{"compound": "system of two uncharged Cu atoms in free space", "system": "lowest electronic state found, relative to the separate atoms", "method": "scalar-relativistic PBE0", "remark": "not checked against measurements", "interaction energy (2 Å apart) [eV]": -1.587}
{"compound": "4H-SiC", "space_group": "P63mc", "system": "V_Si-V_C associate, 4H polytype, charge -1, spin 1/2, on the quasi-cubic site of C and the quasi-cubic site of Si, about Cs symmetry, nucleus: C with 4 Si at 1.88 to 1.90 Å, 2.93 Å from the atom with the most spin, mean of 2 alike", "method": "HSE06", "isotropic ¹³C hyperfine coupling a [MHz]": 14.6, "axial ¹³C hyperfine coupling b (A∥ = a + 2b) [MHz]": 4.34, "net spin on the atom (in its Voronoi cell) [electrons]": 0.038, "net s spin on the atom (in its PAW sphere) [electrons]": 0.003, "net p spin on the atom (in its PAW sphere) [electrons]": 0.022}
{"compound": "the reaction Co(acac)3* + H* → Co(acac)2* + Hacac* on Si-terminated CoSi2(111)", "system": "Hacac: acetylacetone (enol), acac: acetylacetonate", "method": "harmonic transition-state theory on optB88-vdW//rev-vdW-DF2", "remark": "the same calculation in rev-vdW-DF2 missed its lab check on barriers; the path may rise further; only an estimate, as no saddle converged", "log10 of the forward rate constant in s⁻¹ (200 °C, per site at unit coverages)": 5.8, "log10 of the forward rate constant in s⁻¹ (300 °C, per site at unit coverages)": 7.4, "log10 of the forward rate constant in s⁻¹ (400 °C, per site at unit coverages)": 8.4, "log10 of the backward rate constant in s⁻¹ (300 °C, per site at unit coverages)": 3.9}
{"compound": "gas-phase dissociative ionization e⁻ + C5Me5 → C10H14 (SMILES C=C1C(C)=C(C)C(C)=C1C) + H⁺ + 2 e⁻", "system": "parent molecule: pentamethylcyclopentadienyl radical", "method": "B2GP-PLYP-D3(BJ)//ωB97X-D3(BJ)", "remark": "not checked against measurements", "thermochemical threshold energy at 0 K [eV]": 15.63}